Q: What does r2SCAN+rVV10 with HSE06 band edges give for monoclinic Sc2Si2O7(110) on top of trigonal HfSe2(0001)?
A: The valence-band edge of Sc2Si2O7 above that of HfSe2 is -2.33 eV and the conduction-band edge of Sc2Si2O7 above that of HfSe2 is 3.06 eV.

Q: What does r2SCAN+rVV10 give for W(110) on CaWO4(001) (scheelite structure)?
A: The interfacial spacing d is 1.68 Å.

Q: What does r2SCAN+rVV10 with HSE06 band edges give for InSe(0001) (P63/mmc) on top of tetragonal Zn3P2(101)?
A: The valence-band edge of InSe above that of Zn3P2 is -1.31 eV and the conduction-band edge of InSe above that of Zn3P2 is -1.36 eV.

Q: What does r2SCAN+rVV10 give for the 2D heterostructure PtS2/PtTeS?
A: The interlayer adhesion energy is 15.2 meV/Å^2, the vdW gap width is 3.26 Å and the interface dipole energy is -0.122 eV.

Q: What does r2SCAN+rVV10 give for rhombohedral KLaTe2(01-12) on cubic Ge(100)?
A: The work of separation W_sep is 1.03 J m-2, the shortest interfacial contact distance is 2.61 Å and the interface dipole potential is 0.105 eV.

Q: What does r2SCAN+rVV10 with HSE06 band edges give for rhombohedral RbLaSe2(0001) on top of cubic ZnTe(111)B, fit 2?
A: The valence-band edge of RbLaSe2 above that of ZnTe is -1.23 eV and the conduction-band edge of RbLaSe2 above that of ZnTe is -0.394 eV.

Task: estimate the r2SCAN+rVV10 result for P63/mmc Re(0001) on R-3c PrAlO3(0001) (remark: this method failed a lab check: work of separation).
Answer: work of separation W_sep 1.24 J m-2

Task: estimate the r2SCAN+rVV10 result for Pt(111)/fluorite-structured CdF2(111) (remark: this method failed a lab check: a work of adhesion's change between two substrates).
Answer: work of separation W_sep 0.720 J m-2, adhesion energy Wad (capped at twice the metal's surface energy) 0.725 J m-2 and wetting angle θ 131 degrees